First-principles data

Compound, Space group, Method, Electronic mean free path ℓ at room temperature calculated with r²SCAN [nm]
Zr6ON2, Pnnm, "phonons alone in r2SCAN, at 300 K", 1.8
Cu2Se3, Pmma, "phonons alone in r2SCAN, at 300 K", 2.6